Simulation summary

crystal & symmetry & case & method & electron affinity [eV] & lab value \\
\hline
rock-salt barium sulphide & Fm$\bar{3}$m, no. 225 & (001) face, 12.9 Å thick & PBE+D3(BJ) & 2.1 & BaS (cubic, Fm-3m): electron affinity = 0.84 eV (800 K) \\
α-stannous oxide & P4/nmm, no. 129 & isolated sheet, 2L & LDA & 3.9 & SnO (P4/nmm): electron affinity = 3.8 eV (printed film about 4 nm thick, UPS) \\